| compound | case | functional | remark | result |
|---|---|---|---|---|
| H-terminated Ge(111) (one H per surface Ge atom) | etch step (*Ge)GeH2(OH) → *GeH + GeH(OH)(g) (GeH(OH) leaving), 1.25 nm² cell | HSE06-D3(BJ)//r2SCAN+rVV10 | its k-points omit Γ, so the gap may be too wide | lowest unoccupied orbital energy ε_LUMO of the slab relative to E_vac (post-step, any volatile product removed) -3.06 eV |
| (101) surface of α-cristobalite SiO2 with 4.9 Q³ silanols per nm² | reaction O-La(iPrCp)2* + H2O + H2O → O-La(iPrCp)(OH)* + iPrCpH + H2O (co-reactant's ligand exchange; following O-H* + La(iPrCp)3 → O-La(iPrCp)2* + iPrCpH; the grafted La is bonded to two O and two OH of the surface), 1.63 nm² cell | HSE06-D3(BJ)//r2SCAN+rVV10 | - | lowest unoccupied orbital energy of the slab on the vacuum scale after the step, once any gaseous product has left -1.23 eV |